First-principles data

Ti4CoAlN2 in P-6m2, uniaxial strain ∥ [0001]: -3%
functional: PBEsol
volume: 11.9 Å³ per atom

YIn3N4 in Pm-3m
functional: PBE
volume: 13.6 Å³ per atom